Simulation summary

Calculations on the (010) surface of Tl₃SeF in P2₁/m, monoclinic (8.4 Å thin film) with HSE06 yield an electron affinity χ of 2.40 eV.
Calculations on the (112̄0) surface of Ca₄N₂ClI in R3̄m, rhombohedral (5.5 Å thin film) with LDA yield an electron affinity χ of 2.13 eV.
Calculations on the (110) surface of Ba₂HgAsBi in Cmc2₁, orthorhombic (9.2 Å thin film) with LDA yield an electron affinity χ of 2.31 eV.
With HISS, we obtain for the (110) surface of Fr₂RbLuF₆ in Fm3̄m, cubic (10.2 Å thin film) an electron affinity χ of 1.56 eV.
With HSE12s+SOC, we obtain for the (0001) surface of Na₃Bi in P3̄c1, trigonal (14.4 Å thin film) an electron affinity χ of 2.64 eV.
With r2SCAN+D4, we obtain for the (100) surface of MgZn₂S₃ in I4̄m2, tetragonal (5.8 Å thin film) an electron affinity χ of 3.25 eV.
Calculations on the (112̄0) surface of Na₂CdSTe in P3m1, trigonal (9.1 Å thin film) with r2SCAN+SOC yield an electron affinity χ of 2.60 eV.
Calculations on the (112̄0) surface of MgZn₂O₃ in P3̄m1, trigonal (4.5 Å thin film) with r2SCAN yield an electron affinity χ of 4.38 eV.
With PBEsol, we obtain for the (112̄0) surface of La₂Pt₂SbP in P3m1, trigonal (8.8 Å thin film) an electron affinity χ of 3.75 eV.
With MS1, we obtain for the (001) surface of ZnVO₃ in P1̄, triclinic (19.9 Å thin film) an electron affinity χ of 4.12 eV.
With TASK, we obtain for the (010) surface of CsVO₃ in Pbcm, orthorhombic (18.2 Å thin film) an electron affinity χ of 2.53 eV.
As measured, GaSe (phase not stated) has an electron affinity of 3.35 eV. With PBEsol+D3(BJ), we obtain for a 2D form of γ′-GaSe in R3̄m, rhombohedral (2L) an electron affinity χ of 4.04 eV.
Calculations on the (010) surface of BeHgS₂ in Pmn2₁, orthorhombic (7.6 Å thin film) with HSE06 yield an electron affinity χ of 3.59 eV.
With PBEsol, we obtain for the (001) surface of Sc₂Te₃ in Fddd, orthorhombic (6.1 Å thin film) an electron affinity χ of 4.27 eV.
With N12, we obtain for the (112̄0) surface of HgZn₃Se₄ in P3m1, trigonal (6.1 Å thin film) an electron affinity χ of 3.73 eV.
Calculations on the (010) surface of In₂Ga₂BAs₅ in Cm, monoclinic (7.9 Å thin film) with HSE06 yield an electron affinity χ of 3.88 eV.
Calculations on a sheet of HRhS2 in Pmn21 (2 layers) with rVV10 yield an electron affinity χ of 5.08 eV.
Calculations on the (001) surface of KTcO₃ in P2₁/m, monoclinic (19.6 Å thin film) with HSE06 yield an electron affinity χ of 2.15 eV.
With HSE06, we obtain for the (110) surface of Y₂NiF₈ in C2/m, monoclinic (16.5 Å thin film) an electron affinity χ of 1.58 eV.
With r2SCAN, we obtain for the (010) surface of Ag₂GeS₃ in P2₁/c, monoclinic (9.7 Å thin film) an electron affinity χ of 4.17 eV.
Calculations on the (100) surface of YScIn2N4 in I-4m2 (7.1 Å film) with HSE06 yield an electron affinity χ of 2.66 eV.
Calculations on a 2D form of Hf₂Pt₂S₃Se₅ with LDA (remark: doubtful) yield an electron affinity χ of 5.22 eV.
With PBEsol, we obtain for the (101̄0) surface of MgAgCl₃ in P3̄1m, trigonal (5.7 Å thin film) an electron affinity χ of 3.79 eV.
With r2SCAN, we obtain for a 2D form of Hf₄S₄TeSe₃ an electron affinity χ of 4.94 eV.